Simulation summary

Formula & Symmetry & Method & Remark & Theoretical lowest direct band-to-band transition energy minus band gap in DD-RSH-CAM [eV] \\
\hline
CaSi2O5 & Pbam, no. 55 & DD-RSH-CAM & - & 0.04 \\
KAsTeO6 & P312, no. 149 & DD-RSH-CAM with spin-orbit coupling & - & 0.13 \\
wurtz-stannite Ag2HgGeS4 & - & DD-RSH-CAM with spin-orbit coupling & - & 0.00 \\
magnesium zinc sulfide (MgZn3S4) & P-43m, no. 215 & DD-RSH-CAM with spin-orbit coupling & - & 0.00 \\
scheelite-type YVO4 & I41/a & DD-RSH-CAM with spin-orbit coupling & - & 0.00 \\
Cu2HgSiS4 & Pmn21 & DD-RSH-CAM with spin-orbit coupling & - & 0.02 \\
Cu2MgGeSe4 & Pmn2_1, no. 31 & DD-RSH-CAM with spin-orbit coupling & - & 0.00 \\
monoclinic copper germanium sulfide & - & DD-RSH-CAM with spin-orbit coupling & - & 0.00 \\
Cu2CdSiSe4 & P-42m & DD-RSH-CAM with spin-orbit coupling & - & 0.22 \\
magnesium mercury cadmium selenide (MgHgCd2Se4) & I-42m, no. 121 & DD-RSH-CAM with spin-orbit coupling & - & 0.00 \\
MgIn2O4 & Imma & DD-RSH-CAM with spin-orbit coupling & - & 0.00 \\
Ba3P6O6N8 & P-3, no. 147 & DD-RSH-CAM with spin-orbit coupling & - & 0.00 \\
NaCl-type barium polonide & - & DD-RSH-CAM with spin-orbit coupling & - & 0.56 \\
InSiS3 & P-31m, no. 162 & DD-RSH-CAM with spin-orbit coupling & - & 0.87 \\
K2NiF4-type dicalcium silicate & - & DD-RSH-CAM & - & 0.80 \\
ScSbTe3 & Pnma & DD-RSH-CAM with spin-orbit coupling & - & 0.03 \\
cesium zirconium selenide (Cs2ZrSe3) & Cmcm, no. 63 & DD-RSH-CAM with spin-orbit coupling & - & 0.00 \\
lutetium carbodiimide & R-3c, no. 167 & DD-RSH-CAM with spin-orbit coupling & - & 0.13 \\
yttrium titanium niobium oxide (YTiNbO6) & P2_1/c, no. 14 & DD-RSH-CAM with spin-orbit coupling & - & 0.01 \\
LaRhTeO6 & P-31c, no. 163 & DD-RSH-CAM with spin-orbit coupling & - & 0.19 \\
strontium digermanide & Pnma, no. 62 & DD-RSH-CAM with spin-orbit coupling & - & 0.25 \\
Sr3Si2As4 & C2/c, no. 15 & DD-RSH-CAM with spin-orbit coupling & - & 0.00 \\
high-temperature clinoenstatite (magnesium metasilicate) & - & DD-RSH-CAM & - & 0.15 \\
Li4GaSbO6 & C2, no. 5 & DD-RSH-CAM with spin-orbit coupling & - & 0.14 \\
Mg2TeS & R3m & DD-RSH-CAM with spin-orbit coupling & - & 0.00 \\
Y4O4S3 & Amm2, no. 38 & DD-RSH-CAM with spin-orbit coupling & - & 0.00 \\
chalcopyrite lithium gallium telluride & - & DD-RSH-CAM with spin-orbit coupling & - & 0.10 \\
GaGeO3 & P-31m, no. 162 & DD-RSH-CAM with spin-orbit coupling & - & 0.04 \\
rutile titanium dioxide & P4_2/mnm, no. 136 & DD-RSH-CAM & - & 0.00 \\
yttrium scandium selenide (YScSe3) & Pnma, no. 62 & DD-RSH-CAM with spin-orbit coupling & - & 0.27 \\
rubidium indium oxide (RbInO2) & R-3m, no. 166 & DD-RSH-CAM with spin-orbit coupling & - & 0.20 \\
barium terbium telluride (BaTb2Te4) & Pnma, no. 62 & DD-RSH-CAM & 4f levels left out & 0.00 \\